orthorhombic RbO2Cl (No. 63), -1% biaxial strain in the (001) plane by GGA-PBEsol -> low-frequency dielectric constant 7
rhombohedral Al6GaP4As3 (No. 160), -1% biaxial strain in the (11-20) plane by GGA-PBEsol -> low-frequency dielectric constant 11
trigonal ZrLiKF6 (No. 149) by r2SCAN+D3(BJ)-ATM -> low-frequency dielectric constant 6
Zn2SiO4 phase II, at 3 GPa by r2SCAN+D3(BJ)-ATM -> low-frequency dielectric constant 9; vs lab value: Zn2SiO4 (willemite, R-3) at ambient pressure: static permittivity 6.6 (ceramic, microwave frequency)